According to rev-vdW-DF2, an ordered monolayer of the carboxylic acid C19H38O2 (R-COOH → RCOO* + ½ H2, R = octadecyl) on Co(0001) (clean surface) (1-molecule cell, 4.76 molecules/nm²) (remark: this kind of calculation missed its lab check; such tilts were far too large) has an angle between the chain axis and the surface normal of 35 degrees.

At the rev-vdW-DF2 level, an ordered monolayer of the carboxylic acid C7H5F9O2 (R-COOH → RCOO* + H*, R = 1H,1H,2H,2H-perfluorohexyl, H* on a surface anion) on clean GaN(10-10) (1-molecule cell, 2.03 molecules/nm²) (remark: this kind of calculation missed its lab check; such tilts were far too large) shows an angle between the chain axis and the surface normal of 81 degrees.